r2SCAN run on NaVOF4·H2O in Pna21 finished: 3d orbital population per V atom (occupied states) = 2.7, occupied V 3d band center relative to the valence band maximum = -2.99 eV, 2p orbital population per O atom (occupied states) = 4.7, occupied O 2p band center relative to the valence band maximum = -1.85 eV, 1s orbital population per H atom (occupied states) = 0.3, occupied H 1s band center relative to the valence band maximum = -5.66 eV
r2SCAN run on Na2Se2O7 in P-1 finished: 4p orbital population per Se atom (occupied states) = 1.5, occupied Se 4p band center relative to the valence band maximum = -5.08 eV, 2p orbital population per O atom (occupied states) = 4.9, occupied O 2p band center relative to the valence band maximum = -2.03 eV